With rev-vdW-DF2, we obtain for atomic B on the Mo(100) surface (1.3 B atoms/nm², most stable site) a B local vibrational mode (LVM) frequency, lowest of three, host frozen of 483 1/cm, a middle of the three vibrational frequencies of B (host atoms fixed) of 488 1/cm and a B vibrational frequency (highest of three modes, frozen lattice) of 528 1/cm.